Calculated properties

Formula	Symmetry	System	expt.	Functional	Calculated band gap [eV]
CdI2-type HfS2	-	[1-100] axis strained uniaxially by +2%	unstrained HfS2 (P-3m1): band gap 2.0 eV (indirect)	HSE06@PBE	1.73
Zn2Ni2SbAs	P4mm	[001] axis strained uniaxially by -1.5%	-	r²SCAN	0.00